First-principles data

Q: What does r2SCAN+rVV10 give for the etch step (*Si)2(*SiH)Si(OH) + H2O(g) + NH3(g) → (*Si)(*SiH)Si(OH)2 + *SiH + NH3(g) (H2O breaking the Si-Si back bond, with NH3 as the proton's relay) on Si(100)-(2×1), with one H on each dimer atom (1.18 nm² cell)?
A: The interatomic distance between the newly bonded Si and O atoms in the product is 1.65 Å and the interatomic distance between the newly bonded Si and H atoms in the product is 1.49 Å.